Simulation summary

With HSE06, we obtain for a film with its surfaces parallel to the (10-10) planes of Au5Ta (~13 Å slab cut parallel to {11-20} of the hexagonal parent structure, with Hg occupying the outermost Au sites) a density of states within about 0.2 eV of the Fermi level of 0.393 states/eV per atom. With HISS, we obtain for a (10-10) film of SrLa2Cu6 (about 13 Å thick ({11-20} on the underlying hexagonal axes), with Ag for the outermost Cu) a theoretical band gap of 0.00 eV. With Stillinger-Weber (force field), we obtain for monoclinic Hg3SSe2 in Cc, No. 9 (remark: without LO-TO splitting) a highest zone-center phonon of 337 cm⁻¹. With SCAN0, we obtain for a neutral vacant O site (site 3 of 3) in monoclinic Fe2O7P2 in C2/m, No. 12 (supercell of 33 atoms) a net spin moment of the cell of 24 μB. Calculations on rhombohedral Ba2BiCaO6 in R-3, No. 148 with vdW-DF2 yield a density of states within about 0.4 eV of the Fermi level of 0.899 states/eV per atom. Calculations on tetragonal O2RbSc in I-42d, No. 122 with HISS yield an electron effective mass of 0.45 electron masses. With HSE06, we obtain for monoclinic CsSbSn in C2/m, No. 12 a density of states within about 0.4 eV of the Fermi level of 0.097 states/eV per atom. Calculations on Zr2Pt2SnSi in R3m with HSE06 yield a bulk modulus of 158 GPa. With rSCAN, we obtain for cubic Mn4RuTa in F-43m, No. 216 a density of states within about 0.4 eV of the Fermi level of 1.151 states/eV per atom. Calculations on the (100) facet of tetragonal Ag2AuS4V in I-42m, No. 121 (film thickness 11.1 Å) with HSEsol+SOC yield a theoretical smallest direct gap of 1.145 eV. Calculations on the (100) facet of tetragonal NaORb in P4/nmm, No. 129 (film thickness 8.1 Å) with SCAN yield an ionization energy of 2.00 eV. Calculations on the (110) facet of tetragonal AgC2Na in P4/mmm, No. 123 (film thickness 13.1 Å) with PBEsol+D3(BJ) (remark: doubtful: it includes the strain energy of another functional's geometry) yield a surface energy of 0.36 J/m². With r²SCAN, we obtain for a neutral Sn vacancy (next to 6 S) in a sheet of Sn4TeS7 (36-atom cell) (remark: doubtful) an ionization energy of 6.45 eV. With HSE06, we obtain for the (110) facet of tetragonal HfMgSc2 in P4/mmm, No. 123 (film thickness 4.5 Å) a density of states within about 0.2 eV of the Fermi level of 0.887 states/eV per atom. With HSE06, we obtain for a neutral native Bi interstitial in cubic AsAuBi in P213, No. 198 (supercell of 24 atoms) a density of states within about 0.4 eV of the Fermi level of 0.321 states/eV per atom. Calculations on Ni4Fe4CoPd5 in Pm with PBEsol yield a formation energy of 0.07 eV per atom. Calculations on Si at the C position in tetragonal COTi2 in I41/amd, No. 141 (1 out of 8) with PBEsol yield a substitution energy of 4.10 eV. Calculations on the (10-10) facet of hexagonal InLaRh in P-62m, No. 189 (film thickness 13.1 Å) with MS0 (remark: doubtful: it includes the strain energy of another functional's geometry) yield a surface energy of 1.06 J/m². With r²SCAN+rVV10, we obtain for the (10-10) facet of hexagonal CuGaMn in P-62m, No. 189 (film thickness 8.1 Å) a density of states within about 0.2 eV of the Fermi level of 0.475 states/eV per atom, a spin polarisation near the Fermi level of -30.39 % and a largest spin moment on one atom of 4.123 μB. Calculations on Cs at the Rb position in orthorhombic CoRb2S2 in Ibam, No. 72 (1 out of 12) with r²SCAN (remark: not the ground state; doubtful: the cells may be in different spin or electronic states, so their differences needn't come from the stated change) yield a theoretical widest gap near the Fermi level of 0.951 eV and a theoretical gap between filled and empty levels of 0.951 eV. With HISS, we obtain for the (10-10) facet of rhombohedral BaNi2Si in R-3m, No. 166 (film thickness 11.6 Å) a density of states within about 0.2 eV of the Fermi level of 0.443 states/eV per atom. With HISS, we obtain for a two-dimensional structure of Mo2NbSe6 (remark: doubtful) a theoretical widest gap near the Fermi level of 0.808 eV. Calculations on the (11-20) facet of hexagonal Ba2CuLiP2 in P-6m2, No. 187 (film thickness 6.4 Å) with WC yield an ionization energy of 2.42 eV. With optB86b-vdW, we obtain for Au substituting for Ni in WNi4 in C2/m (1 in 24) a density of states within about 0.4 eV of the Fermi level of 0.967 states/eV per atom.